{"formula": "N2TaV", "sg": "P3m1", "case": "-2% [0001] uniaxial strain", "xc": "PET-OMat-S (machine-learned potential)", "atomic volume [Å³ per atom]": 11.4}
{"formula": "C3Sn5", "sg": "P-43m", "xc": "DFT-LDA", "Voigt–Reuss–Hill shear modulus [GPa]": 52.57, "aggregate Young's modulus Y (VRH) [GPa]": 133.9, "elastic stiffness c11 [GPa]": 152.3, "elastic stiffness c12 [GPa]": 71.91, "elastic stiffness c44 [GPa]": 62.91, "Poisson's ratio νH in the Hill approximation": 0.274}
{"formula": "CrPtSTe", "sg": "R3m", "xc": "vdW-DF-cx", "magnetic moment [Bohr magnetons per atom]": 0.60}
{"formula": "Ce2O6Zr", "sg": "Immm", "xc": "LDA (VWN)", "theoretical band-gap energy [eV]": 1.92}